Calculated properties

Q: What does DFT-HSE06 give for Rb3ScBr6 (P21/c)?
A: The calculated least direct gap is 4.61 eV and the calculated band gap with spin-orbit coupling is 4.57 eV.

Task: estimate the DFT-HSE06 result for Th9O10Te8 (I4/mmm).
Answer: calculated least direct gap 0.94 eV